Calculated properties

We ran r2SCAN+rVV10 on C22H16F6O2S2 (P-1) and found that its band gap pressure coefficient is -20.9 meV/GPa, its computed band gap volume deformation potential is 0.24 eV, its computed direct band gap deformation potential ∂Eg,dir/∂ln V is 0.37 eV and its B is 11.6 GPa. When TlLuS₂ (R3̄m) is calculated with r²SCAN, the band gap pressure coefficient is -16.2 meV/GPa, the computed band gap volume deformation potential is 0.85 eV and the B is 52.3 GPa. We ran r²SCAN on Sr₂InTiS₅ (Cmc2₁) and found that its band gap pressure coefficient is -19.2 meV/GPa, its computed band gap volume deformation potential is 0.93 eV, its computed direct band gap deformation potential ∂Eg,dir/∂ln V is 0.94 eV, its log-log slope of magnetic moment versus volume is 0.21 and its B is 48.6 GPa. When CaAgScTe₃ (P2₁/m) is calculated with r2SCAN+rVV10, the band gap pressure coefficient is -44.8 meV/GPa, the computed band gap volume deformation potential is 1.96 eV, the computed direct band gap deformation potential ∂Eg,dir/∂ln V is 1.38 eV and the B is 43.8 GPa. We ran r2SCAN+rVV10 on ZrGeSe₃S (Cmc2₁) and found that its band gap pressure coefficient is -65.5 meV/GPa, its computed band gap volume deformation potential is 1.80 eV, its computed direct band gap deformation potential ∂Eg,dir/∂ln V is 2.42 eV and its B is 27.4 GPa. When NaY(BH₄)₄ (Cmcm) is calculated with r²SCAN, the band gap pressure coefficient is -310 meV/GPa, the computed band gap volume deformation potential is 2.27 eV, the computed direct band gap deformation potential ∂Eg,dir/∂ln V is 2.63 eV and the B is 7.3 GPa. When CrAsSe (P213) is calculated with r²SCAN, the band gap pressure coefficient is 37.2 meV/GPa, the computed band gap volume deformation potential is -3.32 eV, the computed direct band gap deformation potential ∂Eg,dir/∂ln V is -2.68 eV, the log-log slope of magnetic moment versus volume is 0.50 and the B is 89.2 GPa. When SmTaO₄ (P2/c) is calculated with r²SCAN (remark: 4f levels left out), the band gap pressure coefficient is 6.4 meV/GPa, the computed band gap volume deformation potential is -1.03 eV, the computed direct band gap deformation potential ∂Eg,dir/∂ln V is -2.62 eV and the B is 159 GPa. When Mg(ClO₃)₂·2H₂O (P2₁/c) is calculated with r2SCAN+rVV10, the band gap pressure coefficient is -78.7 meV/GPa, the computed band gap volume deformation potential is 1.89 eV, the computed direct band gap deformation potential ∂Eg,dir/∂ln V is 1.70 eV and the B is 24.1 GPa. When Mg₃Al₂N₄ (C2/c) is calculated with r²SCAN, the band gap pressure coefficient is 49.4 meV/GPa, the computed band gap volume deformation potential is -6.53 eV, the computed direct band gap deformation potential ∂Eg,dir/∂ln V is -6.53 eV and the B is 132 GPa. We ran r²SCAN on Cs₂SO₄ (Pnma) and found that its band gap pressure coefficient is 232 meV/GPa, its computed band gap volume deformation potential is -6.24 eV, its computed direct band gap deformation potential ∂Eg,dir/∂ln V is -6.43 eV and its B is 26.9 GPa. Experiment gives it a bulk modulus of 28.4 GPa. When C4H12F2Ga2N2O8P2 (P-1) is calculated with r2SCAN+rVV10, the band gap pressure coefficient is 119 meV/GPa, the computed band gap volume deformation potential is -5.32 eV, the computed direct band gap deformation potential ∂Eg,dir/∂ln V is -5.32 eV and the B is 44.6 GPa.